Calculated properties

| Compound | Space group | System | Method | Remark | Surface formation energy [J/m²] |
|---|---|---|---|---|---|
| BaCu2S2 | Pnma | (210) surface | r2SCAN+rVV10 | - | 0.73 |
| Y4TiN5(001) surface | I4 | - | r2SCAN meta-GGA | - | 1.12 |
| Pb3V2O8(10-11) surface | R-3m | alt. termination | r2SCAN meta-GGA | perhaps lowered by a distortion | 0.59 |
| LiRh2Si2(211) surface | P4/mbm | - | r2SCAN meta-GGA | - | 1.37 |
| BaAgZn(10-11) surface | P-6m2 | - | r2SCAN meta-GGA | - | 0.52 |
| Pr3Si2S8Cl | C2/c | (101) surface | r2SCAN meta-GGA | - | 0.44 |
| Ni2V4O9(10-1) surface | Cc | - | r2SCAN meta-GGA | - | 1.24 |
| Hf3V2Ga6(011) surface | Pmmn | - | r2SCAN meta-GGA | - | 1.76 |
| ScPdZn(10-11) surface | P-62m | - | r2SCAN meta-GGA | - | 1.38 |
| SmNi2Sn2 | P21/m | (102) surface, no spin | r2SCAN meta-GGA | - | 1.16 |
| Zr3P(310) surface | P42/n | - | DFT (PBEsol) | - | 2.00 |
| RbAuSn3(116) surface | I4mm | - | r2SCAN meta-GGA | - | 0.44 |
| Ti4TaIr(310) surface | C2/m | - | r2SCAN meta-GGA | - | 2.20 |
| TaP2(111) surface | C2/m | - | r2SCAN meta-GGA | - | 1.60 |
| Zr3SiC(010) surface | Cmcm | - | r2SCAN meta-GGA | - | 1.97 |
| Ca2Pd3Cu(01-12) surface | R-3m | - | r2SCAN meta-GGA | - | 1.15 |